Calculated properties

r2SCAN+rVV10 run on C13H10BrN3 in P21, #4 finished: Br 4p orbital occupancy per atom = 5.0, bromine 4p band centre (filled states only, valence band top at zero) = -2.69 eV
DFT-r2SCAN run on Ir8 La1 Sr3 in R3m, #160 finished: La 5d orbital occupancy per atom = 2.3, band center ε_5d − E_F of occupied La states = -2.88 eV, La 4f orbital occupancy per atom = 0.3, band center ε_4f − E_F of occupied La states = -1.82 eV, Ir 5d orbital occupancy per atom = 8.1, band center ε_5d − E_F of occupied Ir states = -2.53 eV
r2SCAN+rVV10 run on Ba2 Bi1 Pt4 Sb3 in P-4m2, #115 finished: Ba 5p orbital occupancy per atom = 6.0, band center ε_5p − E_F of occupied Ba states = -13.47 eV, Pt 5d orbital occupancy per atom = 9.2, band center ε_5d − E_F of occupied Pt states = -3.33 eV, Bi 6s orbital occupancy per atom = 1.8, band center ε_6s − E_F of occupied Bi states = -11.24 eV
r2SCAN+rVV10 run on Ba2 Fe1 Sb1 Se5 in Pnma, #62 finished: Sb 5p orbital occupancy per atom = 2.5, Se 4p orbital occupancy per atom = 4.9, selenium 4p band centre (filled states only, valence band top at zero) = -2.07 eV
r2SCAN+U run on Na2 Ni2 O6 Pt1 in C2/m, #12 finished: Ni 3d orbital occupancy per atom = 8.1, nickel 3d band centre (filled states only, valence band top at zero) = -3.55 eV, Pt 5d orbital occupancy per atom = 7.6, platinum 5d band centre (filled states only, valence band top at zero) = -3.77 eV, O 2p orbital occupancy per atom = 5.0, oxygen 2p band centre (filled states only, valence band top at zero) = -3.53 eV
r2SCAN+rVV10 run on TlBiZnCl6 in P-31c finished: Tl 6s orbital occupancy per atom = 2.0, thallium 6s band centre (filled states only, valence band top at zero) = -2.76 eV, Tl 6p orbital occupancy per atom = 0.7, Bi 6s orbital occupancy per atom = 2.0, bismuth 6s band centre (filled states only, valence band top at zero) = -9.08 eV, Bi 6p orbital occupancy per atom = 1.8
r2SCAN+rVV10 run on C6H11O5N in P1, #1 finished: C 2p orbital occupancy per atom = 2.5, carbon 2p band centre (filled states only, valence band top at zero) = -5.27 eV, H 1s orbital occupancy per atom = 0.6, hydrogen 1s band centre (filled states only, valence band top at zero) = -5.78 eV, O 2p orbital occupancy per atom = 4.8, oxygen 2p band centre (filled states only, valence band top at zero) = -3.15 eV
DFT-r2SCAN run on Ge1 Mg2 N4 Si1 in Pmn21, #31 finished: Ge 4s orbital occupancy per atom = 1.0, germanium 4s band centre (filled states only, valence band top at zero) = -10.36 eV, Ge 4p orbital occupancy per atom = 1.3, germanium 4p band centre (filled states only, valence band top at zero) = -4.30 eV, Si 3p orbital occupancy per atom = 1.1, silicon 3p band centre (filled states only, valence band top at zero) = -4.34 eV
DFT-r2SCAN run on Be1 F4 In1 Tl1 in P21/m, #11 finished: In 5p orbital occupancy per atom = 0.7, indium 5p band centre (filled states only, valence band top at zero) = -4.14 eV, F 2p orbital occupancy per atom = 5.6, fluorine 2p band centre (filled states only, valence band top at zero) = -5.62 eV
r2SCAN+rVV10 run on Ca2 Cl8 Na1 Y1 in P2/m, #10 finished: Y 4d orbital occupancy per atom = 1.6, Cl 3p orbital occupancy per atom = 5.7, chlorine 3p band centre (filled states only, valence band top at zero) = -1.25 eV
DFT-r2SCAN run on Fe1 Ge3 Ir4 La2 in P-4m2, #115 finished: La 5d orbital occupancy per atom = 2.2, band center ε_5d − E_F of occupied La states = -2.85 eV, La 4f orbital occupancy per atom = 0.2, band center ε_4f − E_F of occupied La states = -2.16 eV, Fe 3d orbital occupancy per atom = 6.5, band center ε_3d − E_F of occupied Fe states = -3.43 eV
DFT-r2SCAN run on Pd5 Pt2 Zr1 in Pbam, #55 finished: Zr 4d orbital occupancy per atom = 2.7, band center ε_4d − E_F of occupied Zr states = -3.30 eV, Pd 4d orbital occupancy per atom = 9.3, band center ε_4d − E_F of occupied Pd states = -2.73 eV, Pt 5d orbital occupancy per atom = 9.0, band center ε_5d − E_F of occupied Pt states = -3.05 eV